Compound, Symmetry, System, Method, Result
MgAl2S2Se2, R-3m, -2.4% biaxial strain in the (0001) plane, HSE, calculated band gap E_g 3.21 eV
Ga2AlNAs2, I-4m2, -, PBE+D4, formation energy from the elements -0.21 eV per atom